Calculations on a vacancy of O next to a vacancy of O in wurtzite ZnO (P63mc) (charge +2) with DFT (r2SCAN) (remark: such values missed their lab check, which had only other elements) yield an initial-state ΔBE(Zn 2p) vs. defect-free crystal (single atom at r = 1.3 Å from defect center) of 2.68 eV, an average change in zinc 2p binding energy from its perfect-crystal value for 2 atoms 2.4 Å from the defect center (initial-state approximation) of 1.71 eV, an initial-state ΔBE(Zn 2p) vs. defect-free crystal (single atom at r = 2.9 Å from defect center) of 1.90 eV, an initial-state ΔBE(Zn 2p) vs. defect-free crystal (single atom at r = 3.0 Å from defect center) of 1.66 eV, an initial-state ΔBE(Zn 2p) vs. defect-free crystal (single atom at r = 3.4 Å from defect center) of 1.71 eV and an initial-state ΔBE(Zn 2p) vs. defect-free crystal (single atom at r = 3.9 Å from defect center) of 1.84 eV.